Computed values

Task: estimate the transition-state theory on rev-vdW-DF2//r²SCAN+rVV10 result for the reaction O-SiHCl2* + H2O → O-SiHCl(OH)* + HCl (co-reactant's ligand exchange; following O-H* + SiHCl3 → O-SiHCl2* + HCl; the grafted Si is bonded to one O of the surface) on low-cristobalite SiO$_{2}$(101) with 4.9 single silanol groups per square nanometre (cell cross-section 1.63 nm² parallel to the surface) (remark: r2SCAN+rVV10 missed its lab check on barriers).
Answer: log k (base 10, s⁻¹) referenced to the adsorbed state, T = 300 °C 7.9 and log k (base 10, s⁻¹) referenced to the adsorbed state, T = 400 °C 8.6